{"formula": "antipolar orthorhombic Hf0.5Zr0.5O2 (space group Pbca) in which lanthanum and gadolinium substitute for 6.25% and 6.25% of the cations, respectively, and 3.12% of the oxygen sites are left empty to compensate", "case": "0 GPa, Hf14Zr14La2Gd2O62 quasirandom supercell, single configuration", "xc": "r²SCAN+rVV10", "La effective coordination number": 6.8, "mean bond distance of La to its bonded neighbours [Å]": 2.407, "Hf effective coordination number": 6.6, "mean bond distance of Hf to its bonded neighbours [Å]": 2.127, "Zr effective coordination number": 6.6, "mean bond distance of Zr to its bonded neighbours [Å]": 2.146}
{"formula": "La/Cl co-substituted polar orthorhombic ZrO2, La at 6.25% of the cation sublattice and Cl at 3.12% of the anion sublattice", "case": "0 GPa, Zr30La2O62Cl2 quasirandom supercell, single configuration", "xc": "r²SCAN+rVV10", "La effective coordination number": 6.9, "mean bond distance of La to its bonded neighbours [Å]": 2.416, "Zr effective coordination number": 6.5, "mean bond distance of Zr to its bonded neighbours [Å]": 2.151, "O effective coordination number": 3.3, "mean bond distance of O to its bonded neighbours [Å]": 2.155}